Computed values

Q: What does r2SCAN + T-matrix and Boltzmann transport give for Sb on B's site in cubic BAs (space group F-43m) (charge +2, no free-carrier scattering, 1e20 defects/cm³) (remark: this method missed its lab check on dopants that give free carriers)?
A: The lattice thermal conductivity (LTC) at T = 200 K is 181 W m⁻¹ K⁻¹, the lattice thermal conductivity (LTC) at T = 400 K is 123 W m⁻¹ K⁻¹ and the lattice thermal conductivity (LTC) at T = 600 K is 98.9 W m⁻¹ K⁻¹.

Task: estimate the PBEsol (partly with r2SCAN force constants) + T-matrix and Boltzmann transport result for a vacancy on Hf's site in monoclinic HfO2 (space group P21/c) (charge -4, no free-carrier scattering, 1e20 defects/cm³, averaged over directions) (remark: the same calculation in r2SCAN missed its lab check on dopants that give free carriers; the defect's scattering is probably a little low; the change in the bonds probably reaches beyond the atoms calculated; the host's anharmonic force constants fit less well than usual; a lower structure may have been missed; this charge state may not be the stable one).
Answer: lattice thermal conductivity (LTC) at T = 200 K 10.9 W m⁻¹ K⁻¹, lattice thermal conductivity (LTC) at T = 400 K 6.66 W m⁻¹ K⁻¹ and lattice thermal conductivity (LTC) at T = 600 K 4.98 W m⁻¹ K⁻¹